First-principles data

HSE06-D3(BJ)//r2SCAN+rVV10 gives the reaction AsH3(g) → AsH2* + H* (dissociative adsorption) at the two atoms of the upper terrace's last dimer (bare Si and bare Si) on otherwise H-covered Si(001)-2×1 with rebonded SB steps (4.73 nm² cell) (remark: r2SCAN+rVV10 missed its lab check on barriers) an activation barrier relative to the adsorbed state of 0.48 eV, an apparent barrier referenced to separated reactants of -0.33 eV and a reverse activation energy of 2.24 eV.
optB88-vdW//r2SCAN+rVV10 gives the reaction O-H* + Ru(dmpd)2 → O-Ru(dmpd)* + Hdmpd (Ru(dmpd)2 = bis(2,4-dimethylpentadienyl)ruthenium) on Cu2O(100) with 5.6 bridging OH per nm² (a model of copper's native oxide) (1.43 nm² cell) (remark: r2SCAN+rVV10 missed its lab check on barriers; the saddle may be that of another motion) an activation energy from the adsorbed state of 1.07 eV and a transition-state energy referenced to the reactants at infinite separation of 0.05 eV.
rev-vdW-DF2//r2SCAN+rVV10 gives the reaction O-H* + Ru(PhEt)(Et-chd) → O-Ru(PhEt)(Et-chd·H)* (Ru(PhEt)(Et-chd) = (1-ethyl-1,4-cyclohexadiene)(ethylbenzene)ruthenium) on a-HfO2 (6.7 OH/nm²) (supercell area of 1.19 nm²) (remark: r2SCAN+rVV10 missed its lab check on barriers; a lower path may exist; a structure isn't fully relaxed; crowded by its periodic images; one patch of a glass that a learned potential made) an activation energy from the adsorbed state of 1.39 eV and a transition-state energy referenced to the reactants at infinite separation of 0.24 eV.
rev-vdW-DF2//r2SCAN+rVV10 predicts that the etch step *CuI + *I → CuI2(g) (the Cu is an adatom, and takes I from the terrace) on Cu(111) with 1.1 I per nm² on its terrace (0.88 nm² cell) (remark: not checked against measurements) has a barrier height of 0.08 eV and a reverse barrier from the adsorbed products of 0.24 eV.